Calculated properties

With PET-MAD-S 1.6 (machine-learned potential), we obtain for an ordered Sn0.25Si0.25Ge0.5(0 1 0) slab (space group Pmc2_1) (H-passivated thin film, t = 14.2 Å) a surface energy referenced to the bulk and molecular H2 of 0.469 J/m^2.
Calculations on a neutral vacant hafnium site (Va(Hf)) (site 2 of 2) in Hf2TaAlC3 (hafnium tantalum aluminum carbide) (space group R3m) (calculated in a cell of 28 atoms) with MS-PBEl yield a density of states within about 0.4 eV of the Fermi energy of 0.404 states/eV per atom.